Q: What does DFT-LDA give for zinc on the palladium site (site 1 of 5) in NbPd14Ag (space group P4/mmm, #123) (1 of 28 replaced) (remark: doubtful: it includes the strain energy of another functional's geometry)?
A: The substitution energy is -1.2 eV.

Q: What does HISS give for ScIn4N5 (space group Cm)?
A: The computed smallest direct gap is 2.071 eV.

Q: What does hybrid DFT (HSE06) give for ordered In0.8Al0.2P0.6Sb0.4 (space group Imm2, #44)?
A: The volume is 28 Å³/atom.

Q: What does hybrid DFT (HSE06) give for the (100) surface plane of RbAgO2 (space group C2/c, #15) (film thickness 9.8 Å)?
A: The surface energy is 0.5 J/m2.

Q: What does rMS-RPBEl give for Ga2SbS4 (space group I4/m) (remark: doubtful: it includes the strain energy of another functional's geometry)?
A: The formation energy is -0.3 eV/atom.

Q: What does DFT (r2SCAN) give for a neutral missing aluminum atom (13-fold site) in Ir3PtAl4 (space group P4/mmm, #123) (32-atom supercell, referenced to the pure elements)?
A: The formation energy is 2.4 eV.

Q: What does rev-vdW-DF2 give for the neutral bromine self-interstitial in mercuric bromide (space group P-3m1, #164) (Br-rich environment, 27 atoms per supercell)?
A: The formation energy is 1.0 eV.

Task: estimate the hybrid DFT (HSE06) result for a slab model of the (110) surface of MnCoPtGa (roughly 8 angstroms thick).
Answer: computed band gap 0.0 eV

Q: What does DFT (r2SCAN) give for the (100) surface plane of IrRh2Zn (space group I-4m2, #119) (film thickness 7.6 Å)?
A: The density of states within about 0.2 eV of the Fermi level is 0.922 states/eV per atom.

Q: What does DFT (r2SCAN) give for a neutral missing iodine atom (2-fold site) in RbYIn2I6 (space group R3, #146) (30-atom supercell, referenced to the pure elements)?
A: The formation energy is 3.0 eV.

Q: What does hybrid DFT (HSE06) give for the (001) surface plane of Ba3CaMg (space group Cmcm, #63) (film thickness 6.2 Å) (remark: doubtful: it includes the strain energy of another functional's geometry)?
A: The surface energy is 0.3 J/m2.

Task: estimate the PBEsol+DMFT result for Be7FeCu8 (space group Cmmm, #65) (pair in the middle configuration).
Answer: largest lasting moment of a d shell in the paramagnet 1.782 μB and largest instantaneous moment of a d shell 2.233 μB

Task: estimate the HSE06+D3 result for a two-dimensional (2D) nanosheet of CeH2P2O6 (space group P-3m1, #164) (1 ML).
Answer: ionization potential 7.8 eV

When undoped PbS (Fm-3m) is measured, the band gap is 0.4 eV (bulk).
Task: estimate the MS0 result for tin on the lead site (6-fold site) in lead sulfide (space group P21/m, #11) (1 of 16 replaced).
Answer: computed widest gap near the Fermi level 1.015 eV and computed gap between filled and empty levels 1.015 eV

Task: estimate the r²SCAN+SOC result for Sc3Pd7 (space group C2/m, #12).
Answer: density of states within about 0.2 eV of the Fermi level 0.321 states/eV per atom

Q: What does hybrid DFT (HSE06) give for Hf2ZrNi4Ge2Si2 (space group Imm2, #44)?
A: The computed band gap is 0.0 eV.